Simulation summary

Crystal  Symmetry  Theory  Electron mean free path λ at 300 K (r2SCAN) [nm]
ScNbB4  Immm  phonons alone in r2SCAN, at 300 K  28.0
Pb₃AuBa  No. 107  phonons alone in r2SCAN, at 300 K  7.0
Al₄Ni₂Li  No. 166  phonons alone in r2SCAN, at 300 K  15.1
SnCd₂Na₂As  No. 99  phonons alone in r2SCAN, at 300 K  13.1
PdLi₂Sb  No. 216  phonons alone in r2SCAN, at 300 K  8.8
Ti2SiAsTe2  P-4m2  phonons alone in r2SCAN, at 300 K  12.6
Be₂PdNi  No. 123  phonons alone in r2SCAN, at 300 K  18.6
RhNiBa₂N₂  No. 47  phonons alone in r2SCAN, at 300 K  18.8
OsNb₃  No. 123  phonons alone in r2SCAN, at 300 K  17.2
thiospinel Ir₂CuS₄  No. 227  phonons alone in r2SCAN, at 300 K  1.8
TlRh₄Mg₂Ge  No. 123  phonons alone in r2SCAN, at 300 K  38.7
GaCu₃Ca₂  No. 8  phonons alone in r2SCAN, at 300 K  5.2
Au₃Li  No. 194  phonons alone in r2SCAN, at 300 K  28.1
Bi₂PtLi  No. 164  phonons alone in r2SCAN, at 300 K  11.4
Al₅Ni₂La  No. 71  phonons alone in r2SCAN, at 300 K  15.0
CuSiP₂  No. 122  phonons alone in r2SCAN, at 300 K  4.3